1. Ga<sub>6</sub>Te<sub>4</sub>SeS, two-dimensional crystal: r²SCAN (remark: doubtful) EA 3.63 eV
2. CuI (P-3m1): HISS+SOC electron effective mass 0.25 m_0 [measured: CuI (cubic (Td)): electron mass 0.3 m_e (single crystal)]
3. monoclinic In<sub>2</sub>F<sub>3</sub> (C2/m): r²SCAN cell volume per atom 18.0 Å³/atom
4. hexagonal TaWGe (P-62m), (10-10) facet, 12.2 Å thick film: PET-MAD-S 1.6 (machine-learned potential) specific surface energy 2.56 J m⁻²
5. orthorhombic Cs<sub>2</sub>Ag<sub>2</sub>HfSe<sub>4</sub> (C222), neutral Hf monovacancy, simulation box of 36 atoms: HSE12 computed largest energy gap near the Fermi level 1.736 eV, computed HOMO-LUMO energy gap ΔE<sub>HL</sub> 0.875 eV, total spin magnetic moment of the cell 2 Bohr magnetons, maximum local spin moment 0.339 Bohr magnetons
6. TaNi2Al (Fm-3m), (110) surface, 8.4 Å film: LDA electron work function 4.68 eV
7. La2Zn6Ge3 (P-62m), (10-10) surface, 13.2 Å film: PBEsol electronic density of states near the Fermi level (within about 0.2 eV) 0.368 states/eV per atom
8. Ti2CrN3 (P-3m1), neutral N vacancy (site 2 of 3), 48-atom cell: PBEsol electronic density of states near the Fermi level (within about 0.4 eV) 0.442 states/eV per atom, electron spin polarization in an energy window around E<sub>F</sub> 3.11 %, total spin magnetic moment of the cell 15.09 Bohr magnetons, maximum local spin moment 1.996 Bohr magnetons